Calculated properties

Compound & Space group & Case & Theory & Calculated band gap [eV] \\
\hline
In3Ga5Se5S3 & P3m1, no. 156 & under 2 GPa & SCAN & 1.13 \\
Zr2PdMn3Al2 & P3m1, no. 156 & - & HSE06 hybrid DFT & 0.00 \\